Within RPBE//r2SCAN+rVV10, the reaction O-Si(SiCl3)Cl2* + H → O-Si(SiCl3)Cl* + HCl (ligand's removal by a hydrogen atom; following O-H* + Si2Cl6 → O-Si(SiCl3)Cl2* + HCl; the grafted Si is bonded to one O of the surface; SiCl3 = trichlorosilyl) on α-cristobalite SiO2(101) with 4.9 single silanols per nm² (1.63 nm² cell) (remark: not checked against measurements) is found to have an energy barrier measured from the adsorbed state of 0.40 eV, a transition state energy with respect to the isolated reactants of 0.45 eV, an energy barrier of the reverse surface reaction, from adsorbed products of 0.61 eV and a ΔE‡_overall, largest rise from any state to a subsequent one, desorption step included of 0.45 eV. Within r2SCAN+rVV10, the reaction aniline → NHPh* + H* (by N-H scission, opening one of the surface's Si-Si bonds) on Si(100)-(2×1) surface with one NH2 and one H per dimer and all NH2 groups aligned on one side of the row (surface cell area 1.18 nm²) (remark: this method missed its lab check on barriers; the saddle covers only part of the step) is found to have a reaction barrier from the adsorbed state of 1.22 eV and a TS energy relative to separated reactants of 0.57 eV.